Calculated properties

Q: What does PBEsol give for the (100) surface plane of As2Ga4NP (I-42m) (slab thickness = 8.0 Å)?
A: The work function is 4.57 eV.

Task: estimate the WC result for a (10-10) surface slab of Al3NiSc3Si2 (thickness ≈ 11 Å, indices referred to the ordered cell, Ti substituted for the outermost Sc).
Answer: work function 3.65 eV

Task: estimate the r²SCAN+SOC result for the (110) surface plane of L21 GeRu2Ti (slab thickness = 6.4 Å).
Answer: work function 4.36 eV

Task: estimate the r²SCAN+SOC result for the (010) surface plane of In2Pd (Fddd) (slab thickness = 4.9 Å).
Answer: work function 4.22 eV

Task: estimate the r²SCAN result for the (100) surface of MgNb2Ir2 (P4/mbm) (3.8 Å film).
Answer: work function 4.23 eV

Q: What does r²SCAN+D3(BJ)+SOC give for the (101) surface plane of Ca3La4 (I4/mmm) (slab thickness = 11.1 Å)?
A: The work function is 2.84 eV.

Q: What does r²SCAN give for the (0001) surface plane of IrN3Sr3 (P6_3/m) (slab thickness = 13.1 Å)?
A: The work function is 2.87 eV.

Q: What does r²SCAN give for the (100) surface plane of MgMnSi (P4/nmm) (slab thickness = 3.8 Å) (remark: doubtful)?
A: The work function is 3.95 eV.

Task: estimate the WC result for the (100) surface of ZrTiGeSi3 (C2) (8.7 Å film).
Answer: work function 3.89 eV

Task: estimate the vdW-DF3-opt1 result for the (101) surface plane of Ga4HfV2 (I4/mmm) (slab thickness = 12.0 Å).
Answer: work function 4.79 eV

Q: What does HSE06 give for the (100) surface plane of ordered In0.5Al0.5Se (I4/mcm) (slab thickness = 12.2 Å)?
A: The work function is 5.35 eV.

Q: What does HSE06 give for a neutral Ca-site vacancy in a sheet of CaCl2O4 (28-atom host supercell)?
A: The work function is 5.15 eV.

Q: What does BEEF-vdW give for the (010) surface of BaPd2Al5 (Immm) (14.6 Å film)?
A: The work function is 3.60 eV.

Q: What does PBEsol give for a nanosheet of MnSe4Sn?
A: The work function is 5.48 eV.

Q: What does r²SCAN give for the (11-20) surface of BaPdCuSi (R3m) (8.4 Å film)?
A: The work function is 3.02 eV.

Q: What does HSE06 give for the (110) surface plane of Ag2AuPt (Pmm2) (slab thickness = 9.2 Å) (remark: doubtful: the k-mesh, or the interpolation on it, may be too coarse)?
A: The work function is 4.84 eV.

Q: What does AM05 give for the (110) surface plane of CoSnTcTi (F-43m) (slab thickness = 4.3 Å)?
A: The work function is 3.94 eV.

Task: estimate the r²SCAN result for a (100) surface slab of Hf2IrSi2 (thickness ≈ 8 Å, indices referred to the ordered cell, Ni substituted for the outermost Ir).
Answer: work function 4.10 eV

Task: estimate the HSE06 result for the (100) surface plane of Al2CaZn2 (I4/mmm) (slab thickness = 6.1 Å).
Answer: work function 3.77 eV

Task: estimate the r²SCAN result for a (110) film of MgPdAuZn (about 13 Å thick, with Pt for the outermost Au).
Answer: work function 4.32 eV

Task: estimate the HSE06 result for the (11-20) surface plane of CaGa2Ru (R-3m) (slab thickness = 8.4 Å).
Answer: work function 4.31 eV

Task: estimate the r²SCAN result for the (11-20) surface plane of C2MoSi (R3m) (slab thickness = 9.3 Å).
Answer: work function 4.53 eV

Task: estimate the OFR2 result for the (10-11) surface plane of Ni2Se3 (R-3c) (slab thickness = 10.0 Å).
Answer: work function 5.24 eV

Task: estimate the HSE06 result for the (001) surface plane of Ag2Mg4Sr (P4_2/mnm) (slab thickness = 6.8 Å) (remark: doubtful).
Answer: work function 3.30 eV